{"formula": "Ga interstitial near the amorphous Al₂O₃/amorphous InGa₃Zn₂O₈ interface", "case": "6.8 Å into the amorphous InGa3Zn2O8 from interface 1, bonded to 4 O at charge +3, bonded to 1 In + 3 O at charge +1", "xc": "DFT-r2SCAN", "remark": "one site in one model; shallow levels aren't counted", "q for E_VBM ≤ EF ≤ E_CBM in a-InGa₃Zn₂O₈ [e]": 3}
{"formula": "Ti on Ga's site near the interface of amorphous HfO2 on amorphous InGa3Zn2O8", "case": "0.5 Å into the amorphous InGa3Zn2O8 from interface 2, at a site bonded to 4 O", "xc": "HISS", "remark": "one site in one model; shallow levels aren't counted; includes a wider rearrangement of the stack", "q for E_VBM ≤ EF ≤ E_CBM in a-InGa₃Zn₂O₈ [e]": 1}